| Compound | Space group | System | Theory | Result |
|---|---|---|---|---|
| Y2S2Te | P-3m1, No. 164 | - | PET-OMat-S (machine-learned potential) | shear modulus (Hill average) 21.75 GPa; Young's modulus (Hill average) 58.10 GPa; elastic constant C11 84.95 GPa; elastic constant C12 51.91 GPa; elastic constant C13 43.19 GPa; elastic constant C33 84.32 GPa |
| Cs2CuBrCl6 | I4/mmm, No. 139 | - | PBEsol | shear modulus (Hill average) 7.23 GPa; Young's modulus (Hill average) 18.86 GPa; elastic constant C11 27.96 GPa; elastic constant C12 20.75 GPa; elastic constant C13 3.34 GPa |
| Kr | P6_3/mmc, No. 194 | - | rVV10 | shear modulus (Hill average) 2.69 GPa; Young's modulus (Hill average) 6.92 GPa; energy relative to the fcc structure -0.02 meV/atom; Poisson's ratio (Hill average) 0.285 |
| fergusonite LuNbO4 | C2/c, No. 15 | at the lattice parameters of DyNbO4 | PET-OMat-S (machine-learned potential) | shear modulus (Hill average) 47.34 GPa; Young's modulus (Hill average) 124.9 GPa; Poisson's ratio (Hill average) 0.319; longitudinal speed of sound in a polycrystal 4.962 km/s; transverse speed of sound in a polycrystal 2.559 km/s; elastic Debye temperature 365.6 K |
| Cu2Ti3O8 | C2/m, No. 12 | - | SevenNet-l3i5 (machine-learned potential) | shear modulus (Hill average) 51.82 GPa; Young's modulus (Hill average) 134.9 GPa; Poisson's ratio (Hill average) 0.302; longitudinal speed of sound in a polycrystal 6.381 km/s; transverse speed of sound in a polycrystal 3.399 km/s; elastic Debye temperature 503.1 K |
| Ta3ZnN | Cmcm | - | SevenNet-l3i5 (machine-learned potential) | shear modulus (Hill average) 62.56 GPa; Young's modulus (Hill average) 169.2 GPa; Poisson's ratio (Hill average) 0.352; longitudinal speed of sound in a polycrystal 4.405 km/s; transverse speed of sound in a polycrystal 2.103 km/s; elastic Debye temperature 288.0 K |
| Hf3GeO8 | I-42m, No. 121 | - | PBEsol | shear modulus (Hill average) 57.42 GPa; Young's modulus (Hill average) 158.7 GPa; elastic constant C11 399.1 GPa; elastic constant C12 201.8 GPa; elastic constant C13 121.4 GPa |
| In5PBi2Sb2 | I-4m2, No. 119 | - | MACE-MPA-0 (machine-learned potential) | shear modulus (Hill average) 13.31 GPa; Young's modulus (Hill average) 36.01 GPa; elastic constant C11 63.35 GPa; elastic constant C12 24.04 GPa; elastic constant C13 35.02 GPa; elastic constant C33 51.55 GPa |
| Ca5Bi2O2 | P4/mmm, No. 123 | - | PBEsol | shear modulus (Hill average) 34.24 GPa; Young's modulus (Hill average) 85.01 GPa; elastic constant C11 89.78 GPa; elastic constant C12 54.09 GPa; elastic constant C13 25.31 GPa |
| LiRuC2O6 | R-3, No. 148 | - | HSE06 | shear modulus (Hill average) 46.24 GPa; Young's modulus (Hill average) 117.0 GPa; elastic constant C11 211.8 GPa; elastic constant C12 62.80 GPa; elastic constant C13 35.80 GPa; elastic constant C33 105.5 GPa |
| BaSrGa4 | P2/m, No. 10 | - | SevenNet-0 (machine-learned potential) | shear modulus (Hill average) 11.89 GPa; Young's modulus (Hill average) 32.02 GPa; Poisson's ratio (Hill average) 0.347; longitudinal speed of sound in a polycrystal 3.192 km/s; transverse speed of sound in a polycrystal 1.547 km/s; elastic Debye temperature 170.3 K |
| TiAgNiGa | F-43m, No. 216 | - | PET-OMat-S (machine-learned potential) | shear modulus (Hill average) 25.79 GPa; Young's modulus (Hill average) 72.74 GPa; elastic constant C11 143.3 GPa; elastic constant C12 130.3 GPa; elastic constant C44 58.39 GPa; Poisson's ratio (Hill average) 0.410 |
| Mg2LiAlTe4 | I-42m | - | SevenNet-0 (machine-learned potential) | shear modulus (Hill average) 12.27 GPa; Young's modulus (Hill average) 32.39 GPa; elastic constant C11 40.18 GPa; elastic constant C12 22.03 GPa; elastic constant C13 26.04 GPa; elastic constant C33 43.13 GPa |
| Rh4NiPt5 | P3m1, No. 156 | - | PET-OMat-S (machine-learned potential) | shear modulus (Hill average) 50.00 GPa; Young's modulus (Hill average) 139.8 GPa; elastic constant C11 352.8 GPa; elastic constant C12 179.2 GPa; elastic constant C13 166.9 GPa; elastic constant C33 330.1 GPa |
| W2Ru5Co | Amm2, No. 38 | - | PBEsol | shear modulus (Hill average) 180.8 GPa; Young's modulus (Hill average) 459.5 GPa; Poisson's ratio (Hill average) 0.271; longitudinal speed of sound in a polycrystal 6.328 km/s; transverse speed of sound in a polycrystal 3.548 km/s; elastic Debye temperature 494.1 K |
| Ti8Ru3Pd | P4/mmm | - | PET-OMat-S (machine-learned potential) | shear modulus (Hill average) 69.64 GPa; Young's modulus (Hill average) 181.1 GPa; elastic constant C11 267.6 GPa; elastic constant C12 96.23 GPa; elastic constant C13 105.9 GPa; elastic constant C33 215.6 GPa |